DFT results

DFT (r2SCAN) run on monoclinic Hf3PTe3 (P21/m) finished: heat of formation = -1.07 eV/atom
hybrid DFT (HSE06) run on YHfSb (P4/nmm) finished: density of electronic states g(E) within roughly 0.4 eV on either side of the Fermi level = 0.595 states/eV per atom
DFT (r2SCAN) run on tetragonal CoRh (P4/mmm), (101) surface, thickness t = 10.5 Å finished: density of electronic states g(E) within roughly 0.2 eV on either side of the Fermi level = 0.860 states/eV per atom, electron spin polarization in an energy window around EF = -57.36 %, largest atomic spin magnetic moment = 2.255 μB
MACE-MPA-0 (machine-learned potential) run on TaMoRu2Ni2Si6 (Cm) finished: vt (polycrystal) = 2.370 km s⁻¹, elastic Debye temperature θD = 321.8 K
DFT (PBEsol) run on triclinic NiTeO4 (P-1), V_O^0 defect (next to 2 Ni and 1 Te), 36 atoms/cell (remark: doubtful: it relaxed to a cell whose proportions differ from the given one's by over 8%) finished: cell spin magnetic moment = 0.000 μB, largest atomic spin magnetic moment = 1.445 μB
PBE0 run on monoclinic InAl2YN4 (C2/m) finished: calculated VBM–CBM gap = 3.74 eV
r²SCAN+D3(BJ)-ATM run on tetragonal Zr2La2O5Te2 (I4/mmm), La_Zr^0 defect, supercell size: 33 atoms, reference: pure elements finished: E_form = 0.62 eV
DFT (PBEsol) run on monoclinic SnGa3Pd (P21/m) finished: density of electronic states g(E) within roughly 0.2 eV on either side of the Fermi level = 0.335 states/eV per atom, GH = 22.54 GPa, modulus of elasticity (Hill average) = 62.01 GPa, Hill-averaged Poisson ratio = 0.375, longitudinal acoustic velocity (polycrystalline average) = 3.787 km s⁻¹, vt (polycrystal) = 1.692 km s⁻¹
HSEsol+SOC run on AuGeTe4, (100)-oriented film, thickness ≈ 10 Å, indices referred to the ordered cell, Se substituted for the outermost Te (remark: doubtful) finished: density of electronic states g(E) within roughly 0.2 eV on either side of the Fermi level = 0.361 states/eV per atom
hybrid DFT (HSE06) run on tetragonal AlMn (P4/mmm), (101) surface, thickness t = 8.5 Å (remark: doubtful) finished: WF = 4.68 eV
hybrid DFT (HSE06) run on K2SBr5Cl (I4mm) finished: heat of formation = -0.85 eV/atom
r²SCAN+D3(BJ)+SOC run on Sc4SbTe3 (C2/m), I substituting for Te (site 1 of 2), 1 in 18 finished: density of electronic states g(E) within roughly 0.4 eV on either side of the Fermi level = 0.695 states/eV per atom
DFT (r2SCAN) run on trigonal Nb2TaN3 (P-3m1), V_N^0 defect (site 1 of 4), 48 atoms/cell finished: density of electronic states g(E) within roughly 0.4 eV on either side of the Fermi level = 0.247 states/eV per atom
DFT (r2SCAN) run on tetragonal Ga5Mn2Ti (I4/mmm), (100) surface, thickness t = 7.6 Å finished: density of electronic states g(E) within roughly 0.2 eV on either side of the Fermi level = 0.509 states/eV per atom, electron spin polarization in an energy window around EF = -4.02 %, largest atomic spin magnetic moment = 4.128 μB
DFT (r2SCAN) run on tetragonal InAgSe2, Ta_Ag defect, substitution level 1/8 (remark: doubtful: the moment doesn't fit the electron count, so bands are partly filled on this k-mesh) finished: cell spin magnetic moment = 0.815 μB, largest atomic spin magnetic moment = 0.639 μB
r²SCAN+rVV10 run on Ti2MnTe6 (P-3m1), neutral Mn-on-Ti antisite, 36-atom cell, from the pure elements finished: E_form = 1.39 eV
DFT (r2SCAN) run on CdGaSbSe (R3m), (11-20) surface, 19.4 Å film finished: valence band maximum below the vacuum level = 5.11 eV
DFT (r2SCAN) run on rhombohedral ordered ZnIn1.5Al0.5O4 (R-3m), Sn_In defect, substitution level 1/6 finished: ΔE_sub = 1.23 eV
MACE-MPA-0 (machine-learned potential) run on tetragonal Al4AgNi2Co (P4/mmm), V_Ag^0 defect, supercell size: 32 atoms, reference: pure elements finished: E_form = 0.09 eV
PET-OMat-S (machine-learned potential) run on tetragonal Sn3RuLa (I4mm), (100) surface, thickness t = 7.1 Å finished: surface energy σ = 0.83 J/m^2
DFT (PBEsol) run on orthorhombic Bi3Ni (Pnma) finished: cell volume per atom = 25.4 Å³/atom
DFT-LDA run on RbKCa2Sb2 (P4mm), Ba substituting for Rb, 1 in 4 finished: ΔE_sub = -0.01 eV
HLE16 run on Mg2TeO5 (C2/c), Sb substituting for Mg, 1 in 12 finished: calculated HOMO-LUMO energy gap ΔEHL = 0.714 eV
DFT (r2SCAN) run on Mo3W3Al8 (Amm2) finished: density of electronic states g(E) within roughly 0.4 eV on either side of the Fermi level = 0.611 states/eV per atom